Computed values

With DFT-PBEsol, we obtain for tetragonal Ni9Sn2Zn [#123] (lattice parameters set to Ni9ZnGa2 values) a mean nearest-neighbour (NN) spacing of 2.453 angstrom and an average Sn-site bond length (12 nearest neighbors) of 2.523 angstrom.
With DFT (r2SCAN), we obtain for monoclinic Ga3Ni2Y2 [#12] (sheared by +1.5% between the [010] and [001] axes) a mean nearest-neighbour (NN) spacing of 2.557 angstrom, a shortest Ni–neighbor distance in the first coordination shell of 2.441 angstrom and a distance from Ni to its farthest first-shell neighbor of 3.000 angstrom.
With hybrid DFT (HSE06), we obtain for tetragonal cadmium metaborate [#87] (lattice parameters set to MgB2O4 values) a mean nearest-neighbour (NN) spacing of 1.583 angstrom and an average Cd-site bond length (4 nearest neighbors) of 2.224 angstrom.
Calculations on monoclinic Pb6S5Se4TeZn4 [#6] (lattice parameters set to Pb6Sn4Se4TeS5 values) with DFT (r2SCAN) yield a mean nearest-neighbour (NN) spacing of 2.637 angstrom and an average Zn-site bond length (6 nearest neighbors) of 2.904 angstrom.
With DFT (r2SCAN), we obtain for Ti2PSb [P63/mmc] (+2% uniaxial strain along [11-20], other dimensions held) a mean nearest-neighbour (NN) spacing of 2.552 angstrom, a shortest Sb–neighbor distance in the first coordination shell of 2.827 angstrom and a distance from Sb to its farthest first-shell neighbor of 2.838 angstrom.
With DFT-PBEsol, we obtain for monoclinic Al3InN4 [#6] (ε_biax = +3% in the (001) plane, all other strains zero) a mean nearest-neighbour (NN) spacing of 1.950 angstrom, a shortest Al–neighbor distance in the first coordination shell of 1.871 angstrom and a distance from Al to its farthest first-shell neighbor of 1.996 angstrom.
With DFT (r2SCAN), we obtain for rhombohedral CaNi3O8Ru [#166] (lattice parameters set to BaRuNi3O8 values) a mean nearest-neighbour (NN) spacing of 1.988 angstrom and an average Ca-site bond length (6 nearest neighbors) of 2.652 angstrom.
With hybrid DFT (HSE06), we obtain for chalcopyrite AgInSe2 [I-42d] (+2.4% uniaxial strain along [001], other dimensions held) a mean nearest-neighbour (NN) spacing of 2.640 angstrom, a shortest Se–neighbor distance in the first coordination shell of 2.621 angstrom and a distance from Se to its farthest first-shell neighbor of 2.699 angstrom.
Calculations on InScN2 [P-3m1] (on the lattice of GaScN2) with r2SCAN+rVV10 yield a mean nearest-neighbour (NN) spacing of 2.072 angstrom and an average In-site bond length (5 nearest neighbors) of 2.137 angstrom.
Calculations on tetragonal SiS2 [I-42d] (+2.4% shear strain between [110] and [001]) with hybrid DFT (HSE06) yield a mean nearest-neighbour (NN) spacing of 2.134 angstrom, a shortest S–neighbor distance in the first coordination shell of 2.132 angstrom and a distance from S to its farthest first-shell neighbor of 2.139 angstrom.
With DFT (r2SCAN), we obtain for rhombohedral Al2As5Ga6Sb3 [#160] (lattice parameters set to Ga6Al2P5Sb3 values) a mean nearest-neighbour (NN) spacing of 2.439 angstrom and an average As-site bond length (4 nearest neighbors) of 2.440 angstrom.
Calculations on tetragonal AlMn [#123] (ε_biax = +2.4% in the (001) plane, all other strains zero) with DFT-PBEsol (remark: not the ground state) yield a mean nearest-neighbour (NN) spacing of 2.575 angstrom, a shortest Al–neighbor distance in the first coordination shell of 2.575 angstrom and a distance from Al to its farthest first-shell neighbor of 2.857 angstrom.
Calculations on monoclinic O5PbSr4 [#12] (lattice parameters set to BaSr4O5 values) with DFT (r2SCAN) yield a mean nearest-neighbour (NN) spacing of 2.605 angstrom and an average Pb-site bond length (6 nearest neighbors) of 2.673 angstrom.
Calculations on monoclinic AsIn2P [#6] (ε_biax = +1.5% in the (100) plane, all other strains zero) with DFT (r2SCAN) yield a mean nearest-neighbour (NN) spacing of 2.602 angstrom, a shortest P–neighbor distance in the first coordination shell of 2.572 angstrom and a distance from P to its farthest first-shell neighbor of 2.604 angstrom.
With DFT (r2SCAN), we obtain for monoclinic Co3NiSi4Zr4 [#6] (sheared by +1.5% between the [010] and [001] axes) a mean nearest-neighbour (NN) spacing of 2.447 angstrom, a shortest Ni–neighbor distance in the first coordination shell of 2.325 angstrom and a distance from Ni to its farthest first-shell neighbor of 2.533 angstrom.
Calculations on monoclinic C2N2TaW3 [#8] (ε = +1.6% along [001], all other strain components zero) with DFT (r2SCAN) yield a mean nearest-neighbour (NN) spacing of 2.198 angstrom, a shortest C–neighbor distance in the first coordination shell of 2.197 angstrom and a distance from C to its farthest first-shell neighbor of 2.244 angstrom.
With hybrid DFT (HSE06), we obtain for monoclinic AlO4W [#12] (ε_biax = +3% in the (100) plane, all other strains zero) a mean nearest-neighbour (NN) spacing of 1.937 angstrom, a shortest W–neighbor distance in the first coordination shell of 1.926 angstrom and a distance from W to its farthest first-shell neighbor of 2.061 angstrom.
With DFT (r2SCAN), we obtain for Ag2PbGeO4 [P-6m2] (on the lattice of Ag2PbSnO4) a mean nearest-neighbour (NN) spacing of 2.109 angstrom and an average Ge-site bond length (2 nearest neighbors) of 1.743 angstrom.
Calculations on orthorhombic AlCuTi2 [#47] (ε_biax = +3% in the (001) plane, all other strains zero) with DFT (r2SCAN) yield a mean nearest-neighbour (NN) spacing of 2.590 angstrom, a shortest Al–neighbor distance in the first coordination shell of 2.607 angstrom and a distance from Al to its farthest first-shell neighbor of 2.956 angstrom.
Calculations on orthorhombic CN3Ti4 [#65] (ε = +1.6% along [010], all other strain components zero) with DFT (r2SCAN) yield a mean nearest-neighbour (NN) spacing of 2.129 angstrom, a shortest Ti–neighbor distance in the first coordination shell of 2.123 angstrom and a distance from Ti to its farthest first-shell neighbor of 2.202 angstrom.
Calculations on rhombohedral GeIn2O6Pt [#146] (ε = +3.6% along [0001], all other strain components zero) with DFT (r2SCAN) yield a mean nearest-neighbour (NN) spacing of 2.022 angstrom, a shortest Ge–neighbor distance in the first coordination shell of 1.922 angstrom and a distance from Ge to its farthest first-shell neighbor of 2.003 angstrom.
With DFT (r2SCAN), we obtain for orthorhombic Cs2PdS2 [#71] (lattice parameters set to Cs2PdSe2 values) a mean nearest-neighbour (NN) spacing of 2.937 angstrom and an average S-site bond length (2 nearest neighbors) of 2.451 angstrom.
Calculations on hexagonal zirconium monophosphide [#194] (lattice parameters set to NpP values) with DFT-PBEsol yield a mean nearest-neighbour (NN) spacing of 2.774 angstrom and an average Zr-site bond length (8 nearest neighbors) of 2.835 angstrom.
With DFT (r2SCAN), we obtain for W10O29 [P2/m] (+2.4% shear strain between [001] and [010]) (remark: doubtful: the cells may differ in a second way, such as a distortion that only some of them made, so their differences needn't come from the stated change) a mean nearest-neighbour (NN) spacing of 1.815 angstrom.
With DFT-PBEsol, we obtain for orthorhombic Ir2MoRu4W [#38] (lattice parameters set to WMoIr2Co4 values) a mean nearest-neighbour (NN) spacing of 2.560 angstrom and an average Ru-site bond length (12 nearest neighbors) of 2.593 angstrom.
Calculations on hexagonal MoS4Se2V2 [#187] (lattice parameters set to W2MoS4Se2 values) with r2SCAN+rVV10 yield a mean nearest-neighbour (NN) spacing of 2.418 angstrom and an average V-site bond length (6 nearest neighbors) of 2.370 angstrom.
Calculations on rhombohedral Au2SnU [#166] (ε = +2.25% along [1-100], all other strain components zero) with DFT-PBEsol yield a mean nearest-neighbour (NN) spacing of 2.991 angstrom, a shortest Au–neighbor distance in the first coordination shell of 2.981 angstrom and a distance from Au to its farthest first-shell neighbor of 3.085 angstrom.
Calculations on Zr2IrCo [R-3m] (+0.75% shear strain between [110] and [001]) with DFT-PBEsol yield a mean nearest-neighbour (NN) spacing of 2.777 angstrom, a shortest Co–neighbor distance in the first coordination shell of 2.776 angstrom and a distance from Co to its farthest first-shell neighbor of 2.797 angstrom.
Calculations on orthorhombic strontium hafnium selenide [#38] (lattice parameters set to BaHfSe3 values) with DFT (r2SCAN) yield a mean nearest-neighbour (NN) spacing of 2.694 angstrom and an average Sr-site bond length (12 nearest neighbors) of 3.716 angstrom.
Calculations on orthorhombic AlCoPt3Ti3 [#21] (lattice parameters set to CoAg3Ti3Al values) with DFT-PBEsol yield a mean nearest-neighbour (NN) spacing of 2.627 angstrom and an average Pt-site bond length (12 nearest neighbors) of 2.802 angstrom.
With DFT (r2SCAN), we obtain for wurtzite indium nitride (sheared by +1.5% between the [11-20] and [1-100] axes) a mean nearest-neighbour (NN) spacing of 2.160 angstrom, a shortest N–neighbor distance in the first coordination shell of 2.160 angstrom and a distance from N to its farthest first-shell neighbor of 2.171 angstrom.
Calculations on hexagonal Co6Ge6Ti [#191] (ε = -3% along [11-20], all other strain components zero) with DFT (r2SCAN) yield a mean nearest-neighbour (NN) spacing of 2.400 angstrom, a shortest Ti–neighbor distance in the first coordination shell of 2.535 angstrom and a distance from Ti to its farthest first-shell neighbor of 3.118 angstrom.